Simulation summary

Formula; Case; Functional; Remark; Result
(-111)-oriented monoclinic ZrO2 after surface hydroxylation (4.5 × 10¹⁴ OH/cm² in bridging sites); "surface Zr atom (bonded to 6 O, and to N of the adsorbate; 1.2 Å below the adsorbate-free surface's top heavy atom) beside the adsorbed product of the step O-Zr(C5H5)(NMe2)2* → O-Zr(C5H5)(NMeCH2)* + HNMe2 (earlier: ZrCp(NMe2)3 binds at O-H and loses NMe2 as HNMe2), adsorption density 0.75 nm⁻²"; r2SCAN on r2SCAN+rVV10 geometries; "the product may have lower forms; less sure, as electrons probably drifted into a level that the hole pulls down"; Q_Bader of Zr (final state, incl. core-hole charge) 2.64 e
HfO2(-111) (monoclinic, hydroxylated, 2.3 terminal OH + 2.3 bridging OH + 2.3 H2O per nm²); "Zr atom (in C8H26N4Zr; bonded to 4 N, and to O of the surface) of reacted Zr(NMe2)4 (turned into C8H26N4Zr (with H2 from the slab, on O)), adsorption density 0.76 nm⁻²"; r2SCAN on r2SCAN+rVV10 geometries; other products may be lower; "ground-state QTAIM charge of Zr 2.43 e; Q_Bader of Zr (final state, incl. core-hole charge) 2.37 e; increase in the adsorbate's Bader electron population with the core hole (an overestimate of the charge transfer) 0.27"